Within BEEF-vdW, lead metastannate (PbSnO3) (space group R3c, rhombohedral) is found to have a ΔHf of -1.45 eV/atom.

Fe2Ni3 (space group C2/m, monoclinic) was studied in HSE06, where its ΔHf equals -0.15 eV/atom.

AuAg4Al (space group Cmmm, orthorhombic) was studied in WC, where its ΔHf equals -0.13 eV/atom.

Within PBEsol, La2NTe (space group P4/nmm, tetragonal) is found to have a ΔHf of -1.55 eV/atom.

RuNi4Al5 (space group P4/m, tetragonal) was studied in SCAN+rVV10 (remark: doubtful: it includes the strain energy of another functional's geometry), where its ΔHf equals -0.81 eV/atom.

Cs2KInBr4 (space group I4/mmm, tetragonal) was studied in r²SCAN, where its ΔHf equals -1.74 eV/atom.

TiNb5Co8Ag2 (space group P2/m) was studied in PET-OMat-S (machine-learned potential), where its ΔHf equals -0.04 eV/atom.

Ta4Se5S3 (space group Cm, monoclinic) was studied in rVV10, where its ΔHf equals -0.87 eV/atom.

Ta10IrPd (space group P-1, triclinic) was studied in r2SCAN+SOC, where its ΔHf equals -0.23 eV/atom.

PbCd3Se3S (space group Cm, monoclinic) was studied in optB86b-vdW (remark: doubtful: it includes the strain energy of another functional's geometry), where its ΔHf equals -0.51 eV/atom.

Fe4NiAl5 (space group P4/mmm, tetragonal) was studied in PBEsol, where its ΔHf equals -0.43 eV/atom.

Within rVV10, TcCl3 (space group R-3m) is found to have a ΔHf of -0.91 eV/atom.

Y4CBiSb (space group Cmcm, orthorhombic) was studied in HSE06, where its ΔHf equals -0.90 eV/atom.

Within LDA, ZrMnPt2 (space group I4/mmm, tetragonal) (remark: doubtful: it includes the strain energy of another functional's geometry) is found to have a ΔHf of -0.60 eV/atom.

TiRh2Al (space group I4/mmm) was studied in mBEEF (remark: doubtful: it includes the strain energy of another functional's geometry), where its ΔHf equals -1.18 eV/atom.

Within rVV10, an isolated sheet of HfZrS2Te2 (space group C2/m, monoclinic) (layer count 1) is found to have a ΔHf of -1.13 eV/atom.

Within PET-OMAD-S (machine-learned potential), Sc4AsTe4 (space group I4/m, tetragonal) is found to have a ΔHf of -1.22 eV/atom.

Within SOGGA, Sc5NiAg4 (space group P4/mmm) (remark: doubtful: it includes the strain energy of another functional's geometry) is found to have a ΔHf of -0.30 eV/atom.

Within r²SCAN, Ti2NbSn (space group Ama2) is found to have a ΔHf of -0.30 eV/atom.

HgSb2SeSCl2 (space group Cm) was studied in r²SCAN, where its ΔHf equals -0.50 eV/atom.

Within PET-OMat-S (machine-learned potential), AgSbS3 (space group C2/m, monoclinic) is found to have a ΔHf of -0.10 eV/atom.

Au2Sb (space group P63/mmc, hexagonal) was studied in HSE06 (remark: doubtful: it includes the strain energy of another functional's geometry), where its ΔHf equals 0.06 eV/atom.

Within PBEsol, V8Sn (space group I4/mmm, tetragonal) is found to have a ΔHf of -0.03 eV/atom.

Within PET-OMAD-S (machine-learned potential), PtSiS (space group Pca21, orthorhombic) is found to have a ΔHf of -0.82 eV/atom.

CrSb3S8 (space group R-3m, rhombohedral) was studied in rev-vdW-DF2 (remark: doubtful: it includes the strain energy of another functional's geometry), where its ΔHf equals -0.39 eV/atom.

Pb2CdSe3 (space group P-3m1, trigonal) was studied in PBEsol, where its ΔHf equals -0.51 eV/atom.

CsGaBr4 (space group Pnma) was studied in PET-OMAD-S (machine-learned potential), where its ΔHf equals -1.36 eV/atom.

Within LAK, HfZrTi6N8 (space group Fmmm) (remark: doubtful: it includes the strain energy of another functional's geometry) is found to have a ΔHf of -1.79 eV/atom.

Within PBEsol, Hf4O (space group Fdd2) is found to have a ΔHf of -1.13 eV/atom.

Within LDA, MgVCo2 (space group P4/mmm, tetragonal) (remark: doubtful: it includes the strain energy of another functional's geometry) is found to have a ΔHf of 0.01 eV/atom.

Within LDA, Sr5SnS6 (space group C2/m, monoclinic) (remark: doubtful: it includes the strain energy of another functional's geometry) is found to have a ΔHf of -2.12 eV/atom.

Within r²SCAN, AgSi2Bi2As (space group Cc, monoclinic) is found to have a ΔHf of 0.28 eV/atom.